hydroxyl-covered monoclinic HfO2(-111) with OH densities of 2.3 nm⁻² (terminal) and 2.3 nm⁻² (bridging), F atom (bonded to C) of intact adsorbed CH2F2, adsorbed at an areal density of 0.76/nm² by HSE06 ΔSCF on r2SCAN+rVV10 geometries (remark: not checked against measurements) -> F 1s XPS chemical shift referenced to the F atom bonded to C in the free CH2F2 molecule -0.60 eV
pristine NiSi(010) in the Pnma setting with b as the smallest lattice parameter, F atom (bonded to S, and to Ni of the surface) of intact adsorbed SF4, adsorbed at an areal density of 0.89/nm² by PBEsol ΔSCF on r2SCAN+rVV10 geometries (remark: not checked against measurements; the thin slab distorts; the surface is metastable, as it has a lower form; at best metastable, as a reacted form is lower) -> F 1s XPS chemical shift from F in the 1.66 Å F–S bond of gas-phase SF4 (work function of the adsorbate-free surface added) -4.12 eV
bare Rh(111), F atom (in F5W; bonded to W; F-W 1.85 Å; one of 2 alike) of the adsorbed product of the step WF6 → WF5* + F*, coverage 1.01 per nm² by PBEsol ΔSCF on r2SCAN+rVV10 geometries (remark: not checked against measurements; the product may have lower forms) -> F 1s BE shift (after adding the work function of the surface without adsorbates, reference: F attached to W in WF6 vapor) -3.63 eV
wurtzite (B4) ZnO with a bare (10-10) surface, F atom (bonded to 2 Zn of the surface) of reacted HF (split into F (on Zn) and H (on O)), adsorbed at an areal density of 0.75/nm² by r2SCAN ΔSCF on r2SCAN+rVV10 geometries (remark: not checked against measurements; other products may be lower) -> F 1s XPS chemical shift referenced to the F atom bonded to H in the free HF molecule -5.43 eV, F 1s BE shift, initial-state part (reference: F bonded to H in gas-phase HF) -1.62 eV, electronic relaxation part of the fluorine 1s XPS shift, referenced to F attached to H in HF vapour -3.81 eV